First-principles data

formula, system, functional, remark, site-to-site standard deviation of the initial-state zinc 1s core-level shift [eV], minimum initial-state ΔBE(Zn 1s) referenced to the average BE [eV], "maximum ΔEB(Zn 1s) (initial-state, relative to the atoms' mean) [eV]"
amorphous In-Ga-Zn-O (In:Ga:Zn = 1:3:2), "24 Zn atoms, melt-quench model no. 6, without defects", r²SCAN, not checked against measurements; a learned potential made the glass, 0.21, -0.39, 0.51